HSE06 hybrid DFT predicts that the (010) surface of Ba3Cu2O5 (space group Immm) (6.1 Å film) has a calculated energy band gap of 1.1 eV. DFT (PBEsol) predicts that InAl$_{4}$As$_{4}$Sb (space group R3m, no. 160) has a calculated energy band gap of 0.5 eV.